Task: estimate the MACE-MPA-0 (machine-learned potential) result for HfVSe4 (Pc).
Answer: incompressibility 43 GPa

Task: estimate the PBEsol result for K2AgBi (Cmcm) (-0.75% uniaxial strain along [100]).
Answer: electron effective mass 0.17 m₀

Task: estimate the r2SCAN result for MoWO5 (I4mm).
Answer: D(E_F) 0.391 states/eV per atom

Q: What does PBE+U give for GdAuAl (Pnma)?
A: The mean atomic volume is 21.5 Å3/atom.